Simulation summary

| compound | symmetry | case | theory | remark | result |
|---|---|---|---|---|---|
| monoclinic Ag1 Au1 Pt2 | P2/m | - | SOGGA | - | lowest optical phonon at the zone centre (negative if imaginary) 75.25 cm⁻¹ |
| orthorhombic Au1 I2 Rb3 | Immm | - | r2SCAN | - | lowest optical phonon at the zone centre (negative if imaginary) 31.30 cm⁻¹ |
| tetragonal Al3 Mo4 Ti1 | I4/mmm | - | r2SCAN | - | lowest optical phonon at the zone centre (negative if imaginary) 96.45 cm⁻¹ |
| orthorhombic Au2 K1 | Imma | - | PET-OMAD-S (machine-learned potential) | - | lowest optical phonon at the zone centre (negative if imaginary) 41.16 cm⁻¹ |
| triclinic Al1 Ga1 Mg1 S2 Se1 Te1 | P1 | -1.6% biaxial strain in the (001) plane | r2SCAN | - | lowest optical phonon at the zone centre (negative if imaginary) 74.36 cm⁻¹; mean electronic relative permittivity 5.411; long-wavelength refractive index (mean over directions) 2.326 |
| monoclinic Co1 In1 Mg2 Zn2 | C2/m | - | r2SCAN | - | lowest optical phonon at the zone centre (negative if imaginary) 51.35 cm⁻¹ |
| NaLiMgSe2 | I-4m2 | - | vdW-DF-cx | - | lowest optical phonon at the zone centre (negative if imaginary) 43.41 cm⁻¹ |
| orthorhombic Ni5 Sb1 | Cmmm | - | PBEsol | - | lowest optical phonon at the zone centre (negative if imaginary) 139.9 cm⁻¹ |
| rhombohedral Ba1 Br6 Ir1 | R-3m | - | SevenNet-0 (machine-learned potential) | doubtful: it relaxed to a cell whose proportions differ from the given one's by over 8% | lowest optical phonon at the zone centre (negative if imaginary) 14.22 cm⁻¹ |
| orthorhombic barium hexafluorozirconate | Cmme | - | HSE06 | - | lowest optical phonon at the zone centre (negative if imaginary) 37.99 cm⁻¹ |
| orthorhombic Cd3 Te4 Zn1 | Amm2 | - | r2SCAN | - | lowest optical phonon at the zone centre (negative if imaginary) 29.12 cm⁻¹ |
| trigonal Cd1 Cl6 Cs1 Ga1 | P312 | - | r2SCAN | - | lowest optical phonon at the zone centre (negative if imaginary) 44.27 cm⁻¹; mean electronic relative permittivity 2.636; long-wavelength refractive index (mean over directions) 1.624; birefringence (extraordinary less ordinary index) -0.104 |
| orthorhombic H2 I1 Na1 S1 | Pmma | - | PBEsol | - | lowest optical phonon at the zone centre (negative if imaginary) 41.42 cm⁻¹; mean electronic relative permittivity 3.245; long-wavelength refractive index (mean over directions) 1.802 |
| monoclinic Cd1 Hg1 Mg1 S3 | Cm | - | PBEsol | - | lowest optical phonon at the zone centre (negative if imaginary) 36.88 cm⁻¹ |
| tetragonal Au4 Bi1 In2 Sb2 Sn3 | I-42m | - | PBEsol | - | lowest optical phonon at the zone centre (negative if imaginary) 33.19 cm⁻¹ |
| tetragonal copper(I) tetraiodomercurate(II) | - | +3% uniaxial strain along [001] | HSE06 | - | lowest optical phonon at the zone centre (negative if imaginary) 38.34 cm⁻¹ |
| tetragonal Cl4 H2 Li1 Rb1 | I422 | - | PBEsol | - | lowest optical phonon at the zone centre (negative if imaginary) -183.8 cm⁻¹; mean electronic relative permittivity 2.742; long-wavelength refractive index (mean over directions) 1.656; birefringence (extraordinary less ordinary index) -0.151 |
| tetragonal Cu2 P1 S4 | I-42m | - | SevenNet-l3i5 (machine-learned potential) | - | lowest optical phonon at the zone centre (negative if imaginary) 68.73 cm⁻¹ |
| tetragonal Cd5 S3 Se2 | I-4m2 | - | r2SCAN | - | lowest optical phonon at the zone centre (negative if imaginary) 36.20 cm⁻¹ |
| NaZnAsO4 | I-4 | -1% uniaxial strain along [100] | r2SCAN | - | lowest optical phonon at the zone centre (negative if imaginary) 115.4 cm⁻¹; mean electronic relative permittivity 2.746; long-wavelength refractive index (mean over directions) 1.657 |
| rhombohedral Ca1 Cd1 O2 | R-3m | - | PET-OMAD-S (machine-learned potential) | - | lowest optical phonon at the zone centre (negative if imaginary) 132.0 cm⁻¹; mean lattice thermal conductivity at 300 K 6.947 W/(m K); lattice thermal conductivity across the c axis at 300 K 7.486 W/(m K); lattice thermal conductivity along the c axis at 300 K 5.867 W/(m K); mean lattice thermal conductivity at 300 K with a single isotope of each element 7.053 W/(m K) |
| monoclinic Br1 Ca4 Cl1 H6 | C2/m | +0.75% biaxial strain in the (010) plane | r2SCAN | - | lowest optical phonon at the zone centre (negative if imaginary) 96.62 cm⁻¹; mean electronic relative permittivity 4.248; long-wavelength refractive index (mean over directions) 2.061 |
| monoclinic H2 I1 Li1 | P21/m | - | r2SCAN+D3(BJ) | doubtful | lowest optical phonon at the zone centre (negative if imaginary) -101.1 cm⁻¹ |
| Mg5CdZn4Sn2 | I4/mmm | - | PBEsol | - | lowest optical phonon at the zone centre (negative if imaginary) 30.88 cm⁻¹ |
| K2Na2GeO4 | C2/m | - | PBEsol | - | lowest optical phonon at the zone centre (negative if imaginary) -159.8 cm⁻¹ |
| monoclinic Be2 Pb1 Se4 Zn1 | Pm | - | HSE06 | - | lowest optical phonon at the zone centre (negative if imaginary) 38.71 cm⁻¹ |
| cubic Al1 Co1 Cu1 Ti1 | F-43m | - | PBEsol | - | lowest optical phonon at the zone centre (negative if imaginary) 128.0 cm⁻¹ |
| orthorhombic As1 Ge2 P1 Ru4 Sr2 | Amm2 | +1% biaxial strain in the (100) plane | PBEsol | - | lowest optical phonon at the zone centre (negative if imaginary) 105.5 cm⁻¹ |
| calcium oxide | - | -3% biaxial strain in the (111) plane | r2SCAN | - | lowest optical phonon at the zone centre (negative if imaginary) 318.5 cm⁻¹ |
| monoclinic Co2 Ni1 Ru2 | P2/m | -1% biaxial strain in the (001) plane | CHGNet 0.3.0 (machine-learned potential) | - | lowest optical phonon at the zone centre (negative if imaginary) -42.39 cm⁻¹ |
| cubic barium disilicide | P4332 | -1.2% biaxial strain in the (001) plane | PET-OMat-S (machine-learned potential) | - | lowest optical phonon at the zone centre (negative if imaginary) 61.25 cm⁻¹ |
| trigonal K4 S1 Se3 | P3m1 | - | MACE-MPA-0 (machine-learned potential) | - | lowest optical phonon at the zone centre (negative if imaginary) 39.56 cm⁻¹ |